First-principles data

Q: What does r2SCAN give for PrMg$_5$Hg$_2$ [No. 71]?
A: The B$_0$ is 50 GPa.

Task: estimate the strained cells' levels (r²SCAN, without spin-orbit coupling) result for Cd$_3$Te$_2$S [No. 36] (temperature: 900, bands: hse06, carriers: electrons, doping: 19).
Answer: deformation potential Ξ of the conduction band 5.0 eV

Task: estimate the r²SCAN+U result for Zn2CoTeO6 [C2/c].
Answer: thermal-conductivity-weighted median phonon mean free path Λ$_{50}$ at room temperature (Boltzmann transport, r2SCAN with Hubbard U) 115.5 nm and Γ$_{4ph}$/Γ$_{total}$ of heat-carrying phonons at room temperature (r2SCAN+U, BTE) 5.2 %

Q: What does r2SCAN give for the (11$\bar{2}$0) facet of glaserite-type Rb$_3$NaRu$_2$O$_8$?
A: The surface energy per unit area is 0.3 J/m2.